Computed values

Compound, Case, Method, Remark, Result
clean (110) facet of RuAl, "ordered monolayer of the carboxylic acid C12H22O2 (R-COOH → RCOO* + ½ H2, R = undec-10-enyl), 3.99 molecules per nm², 1 per cell", rev-vdW-DF2, not checked against measurements; r2SCAN+rVV10's magnetism here may be an artefact, "reaction energy per molecule (from the uncoated surface and the gas, negative if favourable) -2.17 eV; reaction energy per area (from the uncoated surface and the gas, negative if favourable) -8.6 eV/nm²; work function of the uncoated surface 4.95 eV"
bare Rh(111) substrate, "ordered monolayer of the phosphonic acid C11H26NO3P (R-PO(OH)2 → RPO3H* + ½ H2, R = 11-aminoundecyl), 3.22 molecules per nm², 1 per cell", rev-vdW-DF2, not checked against measurements, "reaction energy per molecule (from the uncoated surface and the gas, negative if favourable) -2.40 eV; reaction energy per area (from the uncoated surface and the gas, negative if favourable) -7.7 eV/nm²; work function of the uncoated surface 5.46 eV"
clean (10-10) facet of AlN, "ordered monolayer of the phosphonic acid C11H26NO3P (R-PO(OH)2 → RPO3H* + H*, R = 11-aminoundecyl, H* on a surface anion), 3.24 molecules per nm², 1 per cell", optB88-vdW on rev-vdW-DF2 geometries, "not checked against measurements; protons moved, so the layer isn't quite the equation's product", "reaction energy per molecule (from the uncoated surface and the gas, negative if favourable) -7.94 eV"
bare β-Mo2N(001), "ordered monolayer of the thiol C18H38S (R-SH → RS* + ½ H2, R = octadecyl), 5.54 molecules per nm², 1 per cell", rev-vdW-DF2, "not checked against measurements; r2SCAN+rVV10's magnetism here may be an artefact; the uncoated surface has a lower, rebuilt form", "reaction energy per molecule (from the uncoated surface and the gas, negative if favourable) -3.39 eV; reaction energy per area (from the uncoated surface and the gas, negative if favourable) -18.8 eV/nm²"
clean (100) facet of MgO, "ordered monolayer of the carboxylic acid C11H5F17O2 (R-COOH → RCOO* + H*, R = 1H,1H,2H,2H-perfluorodecyl, H* on a surface anion), 3.79 molecules per nm², 2 per cell", rev-vdW-DF2, not checked against measurements, "reaction energy per molecule (from the uncoated surface and the gas, negative if favourable) -2.00 eV; reaction energy per area (from the uncoated surface and the gas, negative if favourable) -7.6 eV/nm²"
bare Pt(111) substrate, "ordered monolayer of the phosphonic acid C6H2F5O3P (R-PO(OH)2 → RPO3H* + ½ H2, R = pentafluorophenyl), 3 molecules per nm², 1 per cell", BEEF-vdW on rev-vdW-DF2 geometries, not checked against measurements, "reaction energy per molecule (from the uncoated surface and the gas, negative if favourable) -0.60 eV; work function of the uncoated surface 5.92 eV"
clean (10-10) facet of GaN, "ordered monolayer of the alcohol C8H18O (R-OH → RO* + H*, R = octyl, H* on a surface anion), 3.04 molecules per nm², 1 per cell", rev-vdW-DF2, not checked against measurements, "reaction energy per molecule (from the uncoated surface and the gas, negative if favourable) -3.02 eV; reaction energy per area (from the uncoated surface and the gas, negative if favourable) -9.2 eV/nm²"
bare Au(111) substrate, "ordered monolayer of the carboxylic acid C13H10O2 (R-COOH → RCOO* + ½ H2, R = biphenyl-4-yl), 3.92 molecules per nm², 2 per cell", BEEF-vdW on rev-vdW-DF2 geometries, not checked against measurements; without the herringbone reconstruction, "reaction energy per molecule (from the uncoated surface and the gas, negative if favourable) 0.09 eV; work function of the uncoated surface 5.39 eV"
clean (-111) surface of monoclinic ZrO2, "ordered monolayer of the amine C6H7N (R-NH2 → RNH2*, R = phenyl), 4.51 molecules per nm², 2 per cell", rev-vdW-DF2, not checked against measurements, "reaction energy per molecule (from the uncoated surface and the gas, negative if favourable) -1.19 eV; reaction energy per area (from the uncoated surface and the gas, negative if favourable) -5.4 eV/nm²"
bare Ta(110) substrate, "ordered monolayer of the carboxylic acid C12H24O3 (R-COOH → RCOO* + ½ H2, R = 11-hydroxyundecyl), 5.21 molecules per nm², 2 per cell", r2SCAN+rVV10 on rev-vdW-DF2 geometries, "not checked against measurements; a carboxylate has bent over, and binds through its carbon too", "reaction energy per molecule (from the uncoated surface and the gas, negative if favourable) -4.46 eV"
bare Cu(100), "ordered monolayer of the thiol C6HF5S (R-SH → RS* + ½ H2, R = pentafluorophenyl), 3.16 molecules per nm², 2 per cell", optB88-vdW on rev-vdW-DF2 geometries, not checked against measurements; without the metal adatoms that real thiolates bind, "reaction energy per molecule (from the uncoated surface and the gas, negative if favourable) -1.79 eV"
bare W(110) substrate, "ordered monolayer of the carboxylic acid C8H8O2 (R-COOH → RCOO* + ½ H2, R = benzyl), 4.72 molecules per nm², 2 per cell", optB88-vdW on rev-vdW-DF2 geometries, "not checked against measurements; a carboxylate has bent over, and binds through its carbon too", "reaction energy per molecule (from the uncoated surface and the gas, negative if favourable) -2.82 eV"
adsorbate-free rutile-type TiO2(110), "ordered monolayer of the thiol C11H24S (R-SH → RS* + H*, R = undecyl, H* on a surface anion), 5.23 molecules per nm², 2 per cell", optB88-vdW on rev-vdW-DF2 geometries, "not checked against measurements; sensitive to the slab's thickness; not every molecule is bonded to the surface; protons moved, so the layer isn't quite the equation's product", "reaction energy per molecule (from the uncoated surface and the gas, negative if favourable) -1.93 eV"
clean (100) facet of TiN, "ordered monolayer of the phosphonic acid C11H25O4P (R-PO(OH)2 → RPO3H* + ½ H2, R = 11-hydroxyundecyl), 4.48 molecules per nm², 2 per cell", optB88-vdW on rev-vdW-DF2 geometries, not checked against measurements, "reaction energy per molecule (from the uncoated surface and the gas, negative if favourable) -4.63 eV"
bare Ag(111) substrate, "ordered monolayer of the phosphonic acid C11H26NO3P (R-PO(OH)2 → RPO3H* + ½ H2, R = 11-aminoundecyl), 3.47 molecules per nm², 1 per cell", optB88-vdW on rev-vdW-DF2 geometries, not checked against measurements, "reaction energy per molecule (from the uncoated surface and the gas, negative if favourable) -2.52 eV"
adsorbate-free wurtzite-structure ZnO(10-10), "ordered monolayer of the sulfonic acid C10H5F17O3S (R-SO3H → RSO3* + H*, R = 1H,1H,2H,2H-perfluorodecyl, H* on a surface anion), 2.39 molecules per nm², 2 per cell", optB88-vdW on rev-vdW-DF2 geometries, not checked against measurements, "reaction energy per molecule (from the uncoated surface and the gas, negative if favourable) -3.88 eV"